Computed values

AuMg$_{11}$Ba (No. 12); DFT-r2SCAN; plasma energy ħω_p 4.12 eV; rms band velocity at the Fermi level 5.93 ×10⁵ m/s; ρ·λ 19.0 ×10⁻¹⁶ Ω m²; minimum plasma energy ħω_p 3.79 eV; maximum plasma frequency 4.64 eV; ρλ along the most favorable axis 16.3 ×10⁻¹⁶ Ω m²
Pt$_3$CaB (No. 187); DFT-r2SCAN; plasma energy ħω_p 3.98 eV; rms band velocity at the Fermi level 8.20 ×10⁵ m/s; ρ·λ 26.5 ×10⁻¹⁶ Ω m²; minimum plasma energy ħω_p 3.93 eV; maximum plasma frequency 4.00 eV; ρλ along the most favorable axis 25.8 ×10⁻¹⁶ Ω m²
Pt$_9$Ho$_2$Ge$_3$ (No. 15); DFT-r2SCAN; plasma energy ħω_p 1.87 eV; rms band velocity at the Fermi level 2.66 ×10⁵ m/s; ρ·λ 41.7 ×10⁻¹⁶ Ω m²; minimum plasma energy ħω_p 1.49 eV; maximum plasma frequency 2.08 eV; ρλ along the most favorable axis 35.2 ×10⁻¹⁶ Ω m²
Ni$_3$Ca$_2$Ge$_2$ (No. 51); DFT-r2SCAN; plasma energy ħω_p 2.88 eV; rms band velocity at the Fermi level 3.17 ×10⁵ m/s; ρ·λ 20.6 ×10⁻¹⁶ Ω m²; minimum plasma energy ħω_p 1.17 eV; maximum plasma frequency 3.77 eV; ρλ along the most favorable axis 12.9 ×10⁻¹⁶ Ω m²
BaPdCuAl5 (Imm2); DFT-r2SCAN; plasma energy ħω_p 4.92 eV; rms band velocity at the Fermi level 7.92 ×10⁵ m/s; ρ·λ 17.2 ×10⁻¹⁶ Ω m²; minimum plasma energy ħω_p 4.28 eV; maximum plasma frequency 5.81 eV; ρλ along the most favorable axis 12.6 ×10⁻¹⁶ Ω m²
Ag$_5$TeSe$_2$ (No. 139); r²SCAN+rVV10; plasma energy ħω_p 2.91 eV; rms band velocity at the Fermi level 3.62 ×10⁵ m/s; ρ·λ 21.8 ×10⁻¹⁶ Ω m²; minimum plasma energy ħω_p 2.73 eV; maximum plasma frequency 3.25 eV; ρλ along the most favorable axis 17.8 ×10⁻¹⁶ Ω m²
Ir$_3$Ca$_2$As$_4$ (No. 69); DFT-r2SCAN; plasma energy ħω_p 2.55 eV; rms band velocity at the Fermi level 2.94 ×10⁵ m/s; ρ·λ 24.1 ×10⁻¹⁶ Ω m²; minimum plasma energy ħω_p 2.12 eV; maximum plasma frequency 3.22 eV; ρλ along the most favorable axis 16.5 ×10⁻¹⁶ Ω m²
Zr$_3$La (No. 123); DFT-r2SCAN; plasma energy ħω_p 4.59 eV; rms band velocity at the Fermi level 4.06 ×10⁵ m/s; ρ·λ 10.1 ×10⁻¹⁶ Ω m²; minimum plasma energy ħω_p 4.13 eV; maximum plasma frequency 4.80 eV; ρλ along the most favorable axis 8.71 ×10⁻¹⁶ Ω m²